DFT results

An O atom (bonded to 3 Ga; 2.87 Å from the defect) at an O vacancy (charge +2; the missing O was bonded to 3 Ga; nearest metals Ga at 2.2 Å, Ga at 2.6 Å, Ga at 2.9 Å, Ga at 3.1 Å and Ga at 3.1 Å) in a-InGaO (In:Ga = 1:5) was studied in r2SCAN (remark: not checked against measurements; a learned potential made the glass; without the cell's charged background, about 0.2 eV higher per unit of positive charge; with the core hole its sign may differ), where its initial-state contribution to the O 1s binding energy shift from the average over O atoms in the defect-free film equals 0.39 eV and its initial-state O 1s core-level binding energy shift relative to the same atom in the defect-free structure equals 0.28 eV. Within PBEsol on HSE06 geometries, Be on C's site in C (Fd-3m) (charge 0, spin 1, about Cs symmetry, nucleus: Be with 4 C at 1.61 to 1.74 Å, part of the defect, 1.74 Å from the atom with the most spin) is found to have an isotropic part of the beryllium-9 hyperfine coupling tensor of 0.45 MHz, a ⁹Be dipolar HFC constant A_dip (A∥ = A_iso + 2A_dip) of 1.44 MHz, a ⁹Be quadrupole coupling constant of -1.48 MHz and a local spin population from Voronoi analysis of 0.199 electrons. the gas-phase dissociation W(CO)4(PMe3) → W(CO)4 + PMe3 was studied in PBE0-D3(BJ)//ωB97X-D3(BJ) (remark: not checked against measurements), where its D_0 equals 2.29 eV. Within RPBE on r2SCAN geometries, hafnium replacing silicon in TiSi (#62) (chemical potentials bounded by the elemental phases or spontaneous vacancy formation, competing compounds not considered) (remark: not checked against measurements) is found to have a solution energy of Hf under Ti-rich conditions, relative to bulk Hf of 2.17 eV and a solution energy of Hf under Si-rich conditions, relative to bulk Hf of 3.65 eV. Within DD-PBE0 on HSE06 geometries, silicon replacing hafnium complexed with tantalum replacing hafnium in ferroelectric orthorhombic HfO2 (charge -2, spin 1/2, about C1 symmetry, nucleus: Hf with 7 O at 2.01 to 2.38 Å, 3.36 Å from the atom with the most spin) (remark: hardly checked against measurements for such a metal; the electron may be partly the host's own; the isotropic part lacks core polarization) is found to have a Hf-177 isotropic HFCC of 7.65 MHz and a ¹⁷⁷Hf dipolar HFC A_dip (A∥ = A_iso + 2A_dip) of 0.23 MHz. W(CO)6 adsorption on clean P4_2/mnm TiO2(110) (molecular adsorption, coverage 0.87 nm⁻²) was studied in r2SCAN+rVV10 (remark: not checked against measurements; depends on the slab's thickness), where its E_ads (negative for stable adsorption) equals -0.91 eV. Within HISS, O vacancy close to the Si(001)/SiO2 interface (1.1 angstroms inside the SiO2 (amorphous) from interface 1) (remark: one site in one model; a metastable level in HSE06; the same calculation in HSE06 missed its lab check) is found to have a defect level (+2/+1) above E_V of silicon of 0.70 eV. An ordered monolayer of the carboxylic acid C7H5F9O2 (R-COOH → RCOO* + H*, R = 1H,1H,2H,2H-perfluorohexyl, H* on a surface anion) on bare monoclinic WO3(001) (1.84 molecules per nm², 1 per cell) was studied in BEEF-vdW on rev-vdW-DF2 geometries (remark: this kind of calculation missed its lab check; such changes were mostly too negative; protons moved, so the layer isn't quite the equation's product), where its coating-induced vacuum level shift without band bending equals -1.06 eV. Platinum replacing aluminum in cubic AlP (chemical potentials referenced to the elemental phases) was studied in rev-vdW-DF2 with HSE06 band edges (remark: not checked against measurements), where its defect formation energy at mid-gap equals 2.56 eV and its equilibrium charge state for a mid-gap Fermi level equals 0.00 e. Within r2SCAN+rVV10, a surface Ir atom (bonded to 9 Ir, and to In of the adsorbate; level with the adsorbate-free surface's top heavy atom) beside intact adsorbed InCl3 on clean (111) surface of iridium (coverage = 0.98/nm2) (remark: at best metastable, as a reacted form is lower) is found to have a min. Ir-Ir bond distance of 2.68 angstrom, a maximum Ir–Ir bond length of 2.77 angstrom and a substrate–adsorbate bond distance d(Ir–In) of 2.57 angstrom. Within DD-RSH-CAM, ruthenium replacing gallium in Al3GaP4 (#215) (chemically ordered alloy) is found to have a PL band width W(300 K) for electron capture by the +1 state of 0.29 eV. Within r2SCAN+rVV10, monoclinic (P21/c) ZrO2 with Y on 3.12% of the cation sites and V on 3.12% of the cation sites (stress-free, one quasi-random Zr30YVO64 cell) (remark: not checked against measurements) is found to have an energy referenced to the polar Pca21 structure of -25.9 meV per formula unit. The band of the rock of NH2 bonded to Si (the 2nd highest in wavenumber of 3 such; one mode per cell) at the reacting site after the step N-H* + Hf(NEtMe)4 → N-Hf(NEtMe)3* + HNEtMe on β-Si3N4(0001) with 6.0 NH2/nm² and 6.0 NH/nm² (simulation cell of 1.5 nm²) was studied in r2SCAN+rVV10 (remark: not checked against measurements; the product may have lower forms), where its IR intensity per cell from the dynamic dipole normal to the surface equals 4.7 km/mol. The band of the Si-O stretch of O bonded to Hf and Si (mixed with the Hf-O stretch of O bonded to Hf and Si; one mode per cell) at the reacting site before the step O-Hf(C5H5)(NMe2)2* → O-HfH(C5H5)(NMe2)* + MeN=CH2 (earlier: HfCp(NMe2)3 binds at O-H and loses NMe2 as HNMe2) on Q³ α-cristobalite SiO2(101) surface (4.9 SiOH nm⁻²) (simulation cell of 1.6 nm²) was studied in r2SCAN+rVV10 (remark: not checked against measurements), where its IR intensity per cell from the dynamic dipole normal to the surface equals 340 km/mol. (CH3)2NNH2* → CH3N(CH2)NH2* + H* on Ru(0001) already carrying 11.8 × 10¹⁴ F adatoms/cm² (A = 1.02 nm²) was studied in harmonic transition-state theory on rev-vdW-DF2 (remark: this method missed its lab check on clean surfaces' barriers; the barrier may be too high, as the path starts above the reactants' lowest state; any barrier to entering the layer is left out; may be too fast, as any rise to the separated fragments isn't counted), where its log10 γ (reaction probability per gas-phase collision with the surface, no blocking by the layer, 300 °C) equals 0.0. As measured, GaAs (F-43m) has a defect level below the conduction band of 825 meV, or 0.825 eV (for O, deep acceptor, O on As site (EL-0)). Oxygen replacing arsenic in GaAs (N↑ − N↓ equivalent to 1 μB at q = 0 and 0 μB at q = -1) was studied in DD-r2SCAN (remark: one charge is never the lowest (negative U)), where its trap level E_t − E_v (0/-) equals 0.91 eV and its trap depth E_c − E_t (0/-) equals 0.44 eV. interstitial O near the monoclinic HfO2(001)/amorphous SiO2 interface (5.1 Å into the monoclinic HfO2 from interface 2, bonded to 3 Hf + 1 O at charge +2, bonded to 3 Hf at charge -2) was studied in TASK (remark: one site in one model; shallow levels aren't counted; the defect moves or rebonds away from this site), where its lowest-energy charge state with the Fermi level at the valence-band maximum of monoclinic HfO2 equals 2 e and its most stable charge state with the Fermi level at the conduction-band minimum of monoclinic HfO2 equals -2 e. Within LAK on r2SCAN geometries, an In atom (bonded to 6 O; to 7 O without the defect; 3.73 Å from the defect) at an O vacancy holding one H (charge -1; as H on metal; the missing O was bonded to 1 In, 2 Ga and 1 Zn; nearest metals Ga at 1.8 Å, Ga at 2.2 Å, In at 2.5 Å, Ga at 3.0 Å and Zn at 3.2 Å) in a-In–Ga–Zn–O with cation ratio In:Ga:Zn = 3:2:1 (remark: such values missed their lab check, which had only other elements; a learned potential made the glass; it may ionize in a larger cell; metals trap two of the electrons, and in HSE06 such forms are almost never as stable as charge +1; includes a lasting rearrangement of the glass) is found to have a ¹¹⁵In nuclear quadrupole coupling constant (C_Q) of 164 MHz. Within optB88-vdW//rev-vdW-DF2, the reaction Si3H8* + F* → SiH3SiH2SiH2* + HF* on Mo/Si-terminated tetragonal MoSi2(110) (remark: not checked against measurements; an adsorbate has partly split; a bond is so stretched that an adsorbate may be little more than its pieces) is found to have a ΔE of reaction with adsorbates at infinite separation of 0.91 eV. Within r2SCAN, palladium diffusion via vacancies in IrSi (#62) (Si-substitutional, in a pair with V_Si, axes chosen so that c > a > b) is found to have a QTAIM (Bader) net atomic charge of Pd at the saddle point of -0.33 e, a magnetic moment of Pd at the transition state of 0 μ_B, a relaxation volume at the saddle point of 2.9 Å^3, a closest Pd-Si contact in the saddle-point configuration of 2.27 angstrom and a closest Pd-Ir contact in the saddle-point configuration of 2.60 angstrom. Within B2GP-PLYP-D3(BJ)//ωB97X-D3(BJ), the gas-phase dissociative electron attachment e⁻ + MgCp2(NH3) → MgCp(NH3) + Cp⁻ (remark: not checked against measurements) is found to have a 0 K thermochemical limit for the reaction of 1.60 eV. layered hexagonal (held flat) ZnS with Mg on 41.7% of the cation sites (stress-free, one quasi-random Zn28Mg20S48 cell) was studied in r2SCAN (remark: not checked against measurements), where its energy referenced to the wurtzite polymorph equals 236.6 meV per formula unit. the reaction Mo((CH3)3CN)2(N(CH3)2)2(g) → Mo(s) + 4/3 (CH3)3CNH2(g) + 2/3 CH3C(CH2)CH3(g) + 2 CH3NCH2(g) + 1/3 N2(g) was studied in RPBE//rev-vdW-DF2 (remark: this method missed its lab check, putting depositions too far uphill), where its electronic reaction energy ΔE_r equals 1.07 eV, its ΔG_rxn (200 °C, each gas at 1 bar) equals -1.62 eV, its ΔG_rxn (300 °C, each gas at 1 bar) equals -2.14 eV and its ΔG_rxn (400 °C, each gas at 1 bar) equals -2.65 eV. Nitrogen replacing oxygen in zircon (ZrSiO4) (N↑ − N↓ equivalent to 0 μB at q = +1 and 1 μB at q = 0) was studied in r2SCAN (remark: one charge is never the lowest (negative U); the same atoms are lower as another defect; the spin is unsure), where its ΔQ in the one-dimensional configuration coordinate diagram (+1/0) equals 5.32 amu^½ Å and its maximum ionic displacement between the +1 and 0 charge states equals 0.86 angstrom.